Calculated properties

Calculations on a surface O atom (bonded to 2 Ga, and to Hf of the adsorbate; 1.7 Å below the adsorbate-free surface's top heavy atom) beside the adsorbed product of the step O-H* + Hf(NMe2)4 → O-Hf(NMe2)3* + HNMe2 on OH-terminated β-Ga2O3(010) with 5.8 terminal and 5.8 bridging hydroxyls per nm² (coverage 0.73 per nm²) with r²SCAN+rVV10 (remark: the product may have lower forms) yield a shortest O-Ga bond distance of 1.82 Å, a longest O-Ga bond distance of 1.97 Å and an O–Hf bond length to the adsorbate of 2.16 Å.